DFT results

HSE06 run on Bi8 In3 O28 Ru1 Ta3 W1 (P1) finished: E_f = -1.72 eV atom⁻¹
r2SCAN run on Ge1 La1 Se1 (P4/nmm) finished: E_f = -1.41 eV atom⁻¹